compound & space group & method & volume [Å³/atom] \\
\hline
DyLi3S6Tb2 & C2/m & DFT (r2SCAN) & 21 \\
La5Mg2 & C2/m & DFT (r2SCAN) & 35 \\
Br6HPdRb & P-1 & r2SCAN+rVV10 & 29 \\
B2Nb2Ru5V & P4/mbm & DFT (r2SCAN) & 13 \\